[r2SCAN+rVV10] Mo(110) with 3.6×10¹⁴ Cl/cm² on its terrace, etch step *MoCl3 + *Cl → MoCl4(g) (the Mo is an adatom, and takes Cl from the terrace), 1.12 nm² cell: Mo-Cl separation at the saddle point (bond formed in the reaction) = 3.25 Å, Mo-Cl distance at the transition state, a bond that the reaction breaks, shorter of two = 3.30 Å, Mo–Cl distance at the saddle point, longer of two bonds broken by the reaction = 3.64 Å, lower bound on the magnitude of the transition-state imaginary frequency = 131 cm⁻¹